Calculated properties

Crystal	Case	Theory	Remark	Core-level As 3d binding-energy shift (relative to the perfect crystal) [eV]
zinc-blende GaAs	Si atom occupying a Ga lattice site neighboring an As-on-Ga antisite defect, charge +1, atom: As with 4 As at 2.53 to 2.73 Å, part of the defect	HSE06 ΔSCF on r²SCAN geometries	such values missed their lab check; one k-point can split like atoms by about 0.3 eV	1.10